Q: What does rev-vdW-DF2 give for the reaction Cu(hfac)2* → Cu(CF3C(O)CC(CF3)O)(hfac)* + H* on Al/Cu-terminated θ-CuAl2(101) (hfac: hexafluoroacetylacetonate) (remark: the surface itself rearranges; the barrier may be far too high, as the path may not begin at the reactant's lowest pose; it probably has a faster way to split)?
A: The length of the breaking C-H bond in the transition state is 1.59 angstrom, the abs(ν_imag) at the TS, rigid slab is 1171 cm^-1, the Q_ads^TS (Bader, net) is -3.19 e and the zero-point vibrational energy correction to the forward reaction barrier is -0.21 eV.

Task: estimate the rev-vdW-DF2 result for Pd 2-atom cluster on α-cristobalite SiO2(101) with 4.9 F per square nanometre (lowest-energy isomer identified, without surface reaction) (remark: the same calculation in r2SCAN+rVV10 missed its lab check).
Answer: formation energy per atom relative to the bulk metal 3.02 eV and Eb = (E_slab + n E_atom − E_cluster/slab)/n 1.00 eV

Task: estimate the HISS result for a regular Si atom (as a self-trapping site) near the interface of HfO2/SiO2 on Si(001) (Si(001)/a-SiO2, lower interface (#4), 2.5 Å into the SiO2, bonded to 4 O) (remark: one site in one model; shallow levels aren't counted).
Answer: stable defect charge state q from VBM to CBM of Si 0.00 e

Task: estimate the DD-PBE0 on HSE06 geometries result for a N–N defect pair (N_O–N_O) in cubic Y2O3 (charge +3, spin 1/2, about C1 symmetry, nucleus: O with 4 Y at 2.27 to 2.33 Å, 2.96 Å from the atom with the most spin).
Answer: a_iso(¹⁷O) -2.08 MHz, ¹⁷O dipolar hyperfine coupling T (A∥ = a_iso + 2T) -1.30 MHz, nuclear quadrupole coupling constant of ¹⁷O 1.05 MHz and net unpaired spin inside the atomic Voronoi polyhedron 0.007 electrons

Q: What does PBEsol on HSE06 geometries give for a Hf–vacancy defect pair (Hf_Al–V_Al) in corundum (Al2O3) (charge 0, spin 1, about C1 symmetry, nucleus: O with 4 Al at 1.85 to 2.10 Å, 5.55 Å from the atom with the most spin)?
A: The a_iso(¹⁷O) is -12.7 MHz, the ¹⁷O dipolar hyperfine coupling T (A∥ = a_iso + 2T) is -12.8 MHz, the nuclear quadrupole coupling constant of ¹⁷O is 3.39 MHz and the net unpaired spin inside the atomic Voronoi polyhedron is 0.156 electrons.

Q: What does r2SCAN-D4//ωB97X-D3(BJ) give for the gas-phase protonolysis of the hfac ligand of Rh(hfac)(CO)2 by N2H4, forming Rh(NH2NH)(CO)2 and Hhfac (Hhfac: hexafluoroacetylacetone (enol), hfac: hexafluoroacetylacetonate) (remark: the same calculation in ωB97M-V missed its lab check on activation energies; DFT didn't confirm the whole path)?
A: The enthalpy change at 298 K from the separated reactants to the singlet activated complex of step 1 of 2 is 10.0 kJ/mol.

Task: estimate the PBEsol ΔSCF on r2SCAN+rVV10 geometries result for an F atom (in C5H2F6O2; bonded to C; one of 6 alike) of reacted hexafluoroacetylacetone (enol) (turned into C5H3F6O3 (with OH from the slab, on Ge)) on Ge(100)-(2×1), with one OH and one H on each dimer, and every OH on the same side of the row (coverage 0.78 per nm²) (remark: its lab check passed, but had no case like this; other products may be lower).
Answer: F 1s binding energy (referenced to the vacuum level of the adsorbate-free surface, calibrated to one measured line) 692.41 eV

Task: estimate the HSE06 hybrid DFT result for a N–O defect pair (N_O–O_N) in sinoite (Si2N2O) (charge -1, spin 1/2, about C1 symmetry, nucleus: N with 3 Si at 1.73 to 1.74 Å, 2.69 Å from the atom with the most spin) (remark: this charge is never the stable one).
Answer: isotropic hyperfine parameter A_iso of ¹⁴N 8.63 MHz, ¹⁴N dipolar HFCC A_dip (A∥ = A_iso + 2A_dip) 2.52 MHz, ¹⁴N quadrupole coupling constant e²qQ/h -2.02 MHz, electric field gradient asymmetry parameter 0.05, net unpaired spin inside the atomic Voronoi polyhedron 0.057 electrons and s-orbital spin population in the atom's PAW sphere 0.003 electrons

Task: estimate the HSE06 on r2SCAN+rVV10 geometries result for a freestanding Hf0.5Zr0.5O2 membrane with (001) faces and 3 cation layers, derived from the polar oIII polymorph (Pca2_1) (polar axis along c, alternating Hf and Zr planes, 1 OH⁻ adsorbed on the positive surface and 1 H⁺ on the negative surface per 26 Å² cell) (remark: not checked against measurements; the bare film is only metastable; sensitive to the arrangement of H).
Answer: shift in bulk-based ionization potential from the bare-slab value (averaged over both surfaces) -0.44 eV

Q: What does PBEsol+SOC + Landauer transport give for the bcc W Σ5 (310)[001] symmetrical tilt grain boundary containing C (interstitial occupancy, solute areal density of 6.3×10¹⁴ cm⁻²) (remark: the same calculation in r2SCAN missed its lab check on pure metals' clean boundaries; the solute changed the boundary's structure; may not be converged)?
A: The added area-specific resistance vs. the undoped boundary is 1.21 fΩ m², the resistance-area product is 2.45 fΩ m², the average electron reflection coefficient is 66.4 % and the areal Landauer conductance is 0.2707 ×10¹⁵ S/m².

Q: What does RPBE at r2SCAN's lattice give for a C–vacancy defect pair (C_N–V_N) in 2H-AlN (Cs geometry, charge q = +1)?
A: The average C–Al bond length over 3 bonds to the defect C is 1.892 angstrom.

Q: What does HSE06 hybrid DFT give for aluminum- and gadolinium-doped Pca2_1 Hf0.5Zr0.5O2 with the two dopants on 3.12% and 3.12% of the cation sites respectively and 1.56% of the O sites vacant for charge compensation (relaxed lattice parameters and positions (zero stress), one Hf15Zr15AlGdO63 SQS, no configurational averaging)?
A: The mean static relative permittivity at constant strain is 23.2, the clamped static relative permittivity along a (long axis) is 19.2, the static dielectric constant along b at fixed strain is 24.8 and the static dielectric constant along the polar c axis at fixed strain is 25.6.

Task: estimate the LAK ΔSCF on r2SCAN geometries result for an O atom (neighbours Ga at 1.83 Å (which has 3 O), Ga at 1.86 Å (4 O), In at 2.31 Å (6 O); 2.58 Å from the defect) at an O vacancy holding one H (charge -1; as H on metal; the missing O was bonded to 1 In and 2 Ga; nearest metals Ga at 1.7 Å, In at 2.0 Å, Ga at 3.0 Å, Ga at 3.5 Å and Ga at 3.5 Å) in In-Ga-O in the amorphous phase (In:Ga at. ratio 1:1) (remark: not checked against measurements; a learned potential made the glass; it may ionize in a larger cell; metals trap two of the electrons, and in HSE06 such forms are almost never as stable as charge +1; includes a lasting rearrangement of the glass; without the cell's charged background, about 0.2 eV higher per unit of positive charge).
Answer: O 1s core-level shift (CLS) from the mean O binding energy in the pristine film 0.62 eV

Task: estimate the PBEsol on r2SCAN geometries result for interstitial Sc in organosilicate glass (SiCOH) with a CH3/Si ratio of 2/3 (charge state q = +1, arithmetic mean over cells) (remark: not checked against measurements; the glass is a bond-switching model; an electronic state is unsure; a saddle is unconfirmed; a lower path may be missing).
Answer: diffusion barrier for 10 Å of travel starting at the global-minimum site 3.95 eV

Q: What does r2SCAN meta-GGA give for an O atom (bonded to 3 Ga; 3.11 Å from the defect) at an O vacancy (charge 0; the missing O was bonded to 2 Ga; nearest metals Ga at 1.4 Å, Ga at 1.6 Å, Ga at 2.7 Å, Ga at 3.6 Å and Ga at 3.6 Å) in Ga2O3 (amorphous) (remark: not checked against measurements; a learned potential made the glass; with the core hole its sign may differ)?
A: The O 1s binding energy shift without final-state effects, relative to the O average in the defect-free film is -0.87 eV and the initial-state O 1s core-level binding energy shift relative to the same atom in the defect-free structure is -0.26 eV.

Task: estimate the LAK on r2SCAN geometries result for an O atom (bonded to 2 Ga and 1 Zn; 2.42 Å from the defect) at interstitial H (charge -1; as a hydroxyl; nearest metals Zn at 2.3 Å, Zn at 2.4 Å, Ga at 2.6 Å, Zn at 2.8 Å and Ga at 3.1 Å) in amorphous In-Ga-Zn oxide (In:Ga:Zn = 1:2:1) (remark: such values missed their lab check; a learned potential made the glass; metals trap two of the electrons, and in HSE06 such forms are almost never as stable as charge +1).
Answer: C_Q (e²qQ/h) of ¹⁷O 5.79 MHz

Task: estimate the DFT (PBEsol) result for GaN (space group F-43m) (under [111] uniaxial tensile stress).
Answer: true stress σ at a tensile strain of 1% 3.59 GPa, true stress σ at a tensile strain of 2.5% 8.78 GPa, true stress σ at a tensile strain of 5% 17.0 GPa, true stress σ at a tensile strain of 7.5% 24.1 GPa, true stress σ at a tensile strain of 10% 29.9 GPa and true stress σ at a tensile strain of 12.5% 33.3 GPa

Task: estimate the PBEsol on r2SCAN geometries result for Nb in solid solution in Ta4N5 (space group I4/m) (chemical potentials bounded by the elemental phases or spontaneous vacancy formation, competing compounds not considered) (remark: not checked against measurements).
Answer: Ta-rich equilibrium activation enthalpy of interstitial diffusion, with its most stable site as the zero of energy 5.66 eV and N-rich equilibrium activation enthalpy of interstitial diffusion, with its most stable site as the zero of energy 8.50 eV

Q: What does rev-vdW-DF2 give for the band of the skeletal bend at N bonded to Al and two C (mixed with the motion of the slab's own bonds; Al-N stretch of N bonded to Al and two C; one mode per cell) at the reacting site after the step Hf(NMe2)4 → Hf(NMe2)3* + NMe2* on adsorbate-free Al(111) (slab model with a cell area of 1.1 nm²) (remark: not checked against measurements; the product may have lower forms)?
A: The per-cell infrared absorption intensity for light polarized normal to the surface is 0.7 km/mol.

Task: estimate the BEEF-vdW on rev-vdW-DF2 geometries result for an ordered monolayer of the phosphonic acid C8H19O3P (R-PO(OH)2 → RPO3H* + ½ H2, R = octyl) on uncoated NiAl(110) substrate (molecules packed at 3.46 per nm², 2 to a cell) (remark: this kind of calculation missed its lab check; such changes were mostly too negative).
Answer: overlayer-induced change in work function ΔW -1.61 eV

Task: estimate the HSE06 hybrid DFT result for Br on O's site in wurtzite BeO (space group P63mc) (with the pure elements as reservoirs) (remark: not checked against measurements).
Answer: ΔHf (EF = E_VBM + Eg/2) 8.52 eV, most stable charge state with the Fermi level at midgap 1 e, charge-state +1 formation energy (EF at the VB maximum) 3.74 eV and charge-state -1 formation energy (EF at the VB maximum) 20.23 eV

Task: estimate the HSE06 (relaxed in HSE06) + transition-state theory with r2SCAN prefactors result for interstitial H in amorphous In-Ga-Zn oxide (In:Ga:Zn = 5:1:3) (168-atom sample no. 4) (remark: a learned potential made the glass; the activation energy is too high, to judge by measurements).
Answer: diffusion activation energy of the defect (charge state +1, 100–400 °C) 1.02 eV and log10 of the diffusion prefactor in cm²/s (charge +1, 100 to 400 °C) -3.2

Q: What does r2SCAN+rVV10 give for a single Al adatom on Zn(0001) (remark: this method missed its lab check on metal adatoms)?
A: The Eb of the adatom relative to the free atom (negative = bound) is -2.149 eV.

Task: estimate the r2SCAN with semicore states result for an O atom (bonded to 2 In, 1 Ga and 1 Zn at 1.98 to 2.11 Å) in amorphous In-Ga-Zn oxide (In:Ga:Zn = 3:2:1) (defect-free, quenched sample 8) (remark: such values missed their lab check; a learned potential made the glass).
Answer: C_Q (e²qQ/h) of ¹⁷O 4.29 MHz